First-principles data

Formula & Space group & System & Method & Remark & Carbon-13 contact hyperfine coupling [MHz] & Dipolar ¹³C hyperfine coupling constant T (A∥ = a$_{iso}$ + 2T) [MHz] \\
\hline
4H-CSi & P6$_3$mc & complex of F replacing C and B replacing C, 4H polytype, charge +1, spin 1/2, on the quasi-cubic site of C and the quasi-cubic site of C, about C1 symmetry, nucleus: C with 4 Si at 1.84 to 1.89 Å, 1.84 Å from the atom with the most spin & r²SCAN on HSE06 geometries & this charge is never the stable one; in a test radical the isotropic part was over 25% off the all-electron value & 11.9 & 3.34 \\
C & Fd-3m & vacancy of C, charge +1, spin 1/2, about C2v symmetry, nucleus: C with 4 C at 1.53 to 1.55 Å, 2.42 Å from the atom with the most spin, mean of 2 alike & r²SCAN on HSE06 geometries & in a test radical the isotropic part was over 25% off the all-electron value & 29.6 & 4.35 \\